DFT results

According to hybrid DFT (HSE06), Hf₂Ti₂BiSb (No. 107) (remark: doubtful: it includes the strain energy of another functional's geometry) has a heat of formation of -0.43 eV atom⁻¹.